According to r2SCAN, the (101) surface of Nb4CuSi (P4/mcc) has a surface energy of 2.5 J/m².

At the r2SCAN level, the (10-11) surface of Tb5Ge3C (P63/mcm) (remark: perhaps lowered by a distortion) shows a surface energy of 1.1 J/m².

According to r2SCAN, the (310) surface of tetragonal Mo2B has a surface energy of 3.3 J/m².

According to r2SCAN, the (11-21) surface of TiV2B6 (P6/mmm) has a surface energy of 2.5 J/m².

At the r2SCAN level, the (100) surface of Gd-Pd-Ga compound GdPd2Ga (Pnma) shows a surface energy of 1.4 J/m².

According to r2SCAN+rVV10, the (101) surface of HgTeSe2 (P2_1/c) has a surface energy of 0.4 J/m².

According to r2SCAN, the (101) surface of Ag2MgGeO4 (Pc) (remark: may be polar) has a surface energy of 1.0 J/m².

According to r2SCAN+rVV10, the (110) surface of monoclinic Li2ZrO3 (C2/c) has a surface energy of 1.2 J/m².

At the r2SCAN level, the (110) surface of molybdenum zinc nitride Mo3Zn2N (P4_132) shows a surface energy of 2.3 J/m².

According to r2SCAN, the (110) surface of barium thorium oxide BaThO3 (Pm-3m) (remark: may be polar) has a surface energy of 2.3 J/m².

According to PBEsol, the (0001) surface of zirconium nickel antimonide Zr5NiSb3 (P6_3/mcm) (without spin polarization) has a surface energy of 1.6 J/m².

At the r2SCAN level, the (11-20) surface of rhodium gallium germanide Rh4GaGe3 (R3) shows a surface energy of 1.3 J/m².

According to r2SCAN, the (110) surface of Ta-Nb-Au compound TaNb6Au (Pm-3) has a surface energy of 2.5 J/m².

According to r2SCAN, the (100) surface of rock salt LaSb (Fm-3m) has a surface energy of 0.5 J/m².

At the r2SCAN level, the (110) surface of Li2Ag6Al (P42/mnm) shows a surface energy of 1.0 J/m².

At the r2SCAN level, the (131) surface of Y-Ni-Pt compound YNi4Pt (Cmmm) shows a surface energy of 2.0 J/m².

At the r2SCAN level, the (010) surface of InB3O6 (Ibam) shows a surface energy of 0.6 J/m².

At the r2SCAN level, the (011) surface of ZrTaOs (Imma) shows a surface energy of 2.8 J/m².

At the r2SCAN level, the (110) surface of Cu3O2(BO3) (P2_1/c) shows a surface energy of 0.7 J/m².

At the r2SCAN+rVV10 level, the (10-13) surface of barium gallium germanide Ba2Ga3Ge (P-6m2) shows a surface energy of 0.8 J/m².

According to r2SCAN, the (216) surface of lanthanum zirconium oxide La2ZrO5 (Pnma) has a surface energy of 1.0 J/m².

According to r2SCAN, the (010) surface of Sr24CrHf5O36 (P-3) has a surface energy of 1.1 J/m².

According to r2SCAN+rVV10, the (102) surface of MgSiAsP (I2_12_12_1) has a surface energy of 0.9 J/m².

According to r2SCAN, the (321) surface of CsCl-type LaCd (Pm-3m) has a surface energy of 0.9 J/m².

According to r2SCAN, the (001) surface of silver mercury tin sulfide Ag2HgSnS4 (I-42m) (remark: may be polar) has a surface energy of 0.9 J/m².

At the r2SCAN level, the (20-21) surface of TiIrZn (P63/mmc) shows a surface energy of 1.9 J/m².

According to r2SCAN, the (110) surface of Sr4Cu2O7 (Cmmm) (remark: may be polar) has a surface energy of 1.2 J/m².

At the r2SCAN level, the (210) surface of palladium silver sulfide Pd3Ag2S (P4_132) shows a surface energy of 1.0 J/m².

At the r2SCAN level, the (100) surface of zinc beryllium telluride ZnBe3Te4 (P-43m) shows a surface energy of 0.6 J/m².

According to r2SCAN, the (115) surface of Nb-W-Mo compound NbWMo (Fmm2) has a surface energy of 3.2 J/m².

According to r2SCAN+rVV10, the (10-13) surface of Y-Ag-In-Sn compound Y2Ag2InSn (P3m1) has a surface energy of 1.3 J/m².

According to r2SCAN, the (010) surface of beta-NbPd3 (Pmmn) has a surface energy of 1.8 J/m².